Simulation summary

| Compound | Space group | Functional | Result |
|---|---|---|---|
| Al2BiAs | I-42d | r2SCAN+rVV10 | mean Bader basin volume (Al) 9.7 Å³; mean Bader basin volume (Bi) 47.9 Å³; mean Bader basin volume (As) 40.1 Å³ |
| Ti6VGa5 | P2/m | r2SCAN meta-GGA | mean Bader basin volume (Ti) 12.1 Å³; mean Bader basin volume (V) 15.6 Å³; mean Bader basin volume (Ga) 19.8 Å³ |